r2SCAN meta-GGA gives rhombohedral IrNi3Y2 in R-3m a net magnetic moment of 0.0 μB/atom.

r2SCAN+rVV10 predicts that rhombohedral AuBiSe2 in R-3m has a net magnetic moment of 0.0 μB/atom.

DFT (PBE) predicts that ScRh3Si2 in P6/mmm has a net magnetic moment of 0.0 μB/atom.

r2SCAN+U predicts that trigonal CrLiRbO4 in P31c has a net magnetic moment of 0.0 μB/atom.

r2SCAN+rVV10 gives monoclinic CuRbSb2Te4 in P2/m a net magnetic moment of 0.0 μB/atom.

r2SCAN meta-GGA predicts that cubic AlPtMg in F-43m has a net magnetic moment of 0.0 μB/atom.

DFT (PBE) gives tetragonal CuLaO in I4/mmm a net magnetic moment of 0.1 μB/atom.

r2SCAN+rVV10 gives YZnInTe3 in Cmcm a net magnetic moment of 0.0 μB/atom.

HSE06 hybrid DFT predicts that LaF3 in Pmmn has a net magnetic moment of 0.0 μB/atom.

r2SCAN meta-GGA gives orthorhombic PdNi2Mn3As3 in Imm2 a net magnetic moment of 1.4 μB/atom.

r2SCAN+rVV10 predicts that orthorhombic Sc2CF2 in Pmmn has a net magnetic moment of 0.0 μB/atom.

r2SCAN+D4 gives triclinic P2H6SSe in P-1 a net magnetic moment of 0.0 μB/atom.